## boron nitride in F-43m, cubic, PKA on the B sublattice, E_recoil = 51.4 eV, single run, T = 0 K, N = 184 atoms, CN = 4 (N), PKA direction [1 1 0.17], 28° off the PKA→N bond vector, impact parameter b = 0.3 Å to B 2.5 Å ahead
r2SCAN molecular dynamics results
number of surviving B vacancies: 1
number of surviving N vacancies: 0.00
final N_int + N_off-site + N_antisite: 1
number of atoms that replaced another atom of the same element: 0.00
final PKA distance d_final from its starting site: 3.0 Å